First-principles data

DLPNO-CCSD(T)/CBS//B3LYP-D4 plus ωB97M-V/SMD solvation with no outer waters predicts that aqueous complex formation ([Zn(H₂O)₆]^2+ + C₂H₃O₂^- = [Zn(C₂H₃O₂)(H₂O)₅]^+ + H₂O) (ligand, in any protonation state: acetate) (remark: the same calculation in ωB97M-V/SMD missed its lab check; the method's mean absolute error on like measurements is 9.5 log units) has a common logarithm of the equilibrium binding constant at 25 °C of 7.2. B2GP-PLYP-D3(BJ)//ωB97X-D3(BJ) predicts that non-resonant production of the Co⁺/Br⁻ ion pair by electron impact on gaseous CoBr (remark: not checked against measurements; the double hybrid and the other functionals disagree; spin-contaminated; an electronic state is unsure) has a thermochemical reaction threshold ΔE(0 K) of 6.86 eV.